Computed values

* N on O's site in amorphous In-Zn oxide (In:Zn = 1:2), at an O site originally bonded to Zn at 1.92 Å, Zn at 1.99 Å, Zn at 2.08 Å, In at 2.10 Å: HISS (remark: a learned potential made the glass; not checked against measurements, and a related check on crystals missed; a single hole may be bound too weakly; one site in one model) defect correlation energy U_eff -1.36 eV
* interstitial oxygen in amorphous indium gallium zinc oxide (In:Ga:Zn = 1:4:1), at a site where it rests at charge 0 as a peroxide ion, with O bonded to Ga at 1.89 Å, In at 2.11 Å, and O bonded to Ga at 1.94 Å, Zn at 2.10 Å: HISS (remark: a learned potential made the glass; not checked against measurements, and a related check on crystals missed; a single hole may be bound too weakly; one site in one model) defect correlation energy U_eff -0.33 eV
* O2 molecule at an interstitial site in amorphous InGaZnO with an In:Ga:Zn ratio of 2:1:2, at a site beside a void where it rests at charge 0 as a triplet O2 molecule, with O bonded to no metal, and O bonded to Zn at 2.32 Å: HSE (remark: a learned potential made the glass; not checked against measurements, and a related check on crystals missed; one site in one model; includes a lasting rearrangement of the glass) defect correlation energy U_eff 0.11 eV
* interstitial oxygen in amorphous indium gallium zinc oxide (In:Ga:Zn = 4:1:1), at a site where it rests at charge 0 as a peroxide ion, with O bonded to Zn at 2.04 Å, In at 2.20 Å, In at 2.46 Å, and O bonded to In at 2.10 Å, In at 2.35 Å: r²SCAN (remark: a learned potential made the glass; not checked against measurements, and a related check on crystals missed; a single hole may be bound too weakly; one site in one model) defect correlation energy U_eff -0.58 eV
* O vacancy near the amorphous HfO2/amorphous InGa3Zn2O8 interface, 4.1 Å into the amorphous InGa3Zn2O8 from interface 1, at a site bonded to 1 Ga + 2 In: r²SCAN (remark: one site in one model; a nearby site is lower; a lower structure may be missing; the same calculation in HSE06 missed its lab check) effective correlation energy U for defect charge q = +1 0.03 eV
* interstitial oxygen in amorphous indium gallium zinc oxide (In:Ga:Zn = 10:1:1), at a site where it rests at charge 0 as a peroxide ion, with O bonded to In at 2.28 Å, In at 2.28 Å, and O bonded to Ga at 1.92 Å, In at 2.23 Å, In at 2.60 Å: HSE (remark: a learned potential made the glass; not checked against measurements, and a related check on crystals missed; a single hole may be bound too weakly; one site in one model; includes a lasting rearrangement of the glass) defect correlation energy U_eff -0.59 eV
* interstitial O in amorphous In-Ga oxide (In:Ga = 1:1), at a site where it rests at charge 0 as a peroxide ion, with O bonded to Ga at 2.00 Å, In at 2.16 Å, and O bonded to In at 2.22 Å, In at 2.34 Å, In at 2.53 Å: HISS (remark: a learned potential made the glass; not checked against measurements, and a related check on crystals missed; a single hole may be bound too weakly; one site in one model) defect correlation energy U_eff -0.71 eV
* O vacancy near the amorphous HfO2/amorphous In3GaZn2O8 interface, 2.5 Å into the amorphous In3GaZn2O8 from interface 1, at a site bonded to 3 In + 1 Zn: HISS (remark: one site in one model; a lower structure may be missing; the same calculation in HSE06 missed its lab check) effective correlation energy U for defect charge q = +1 -0.28 eV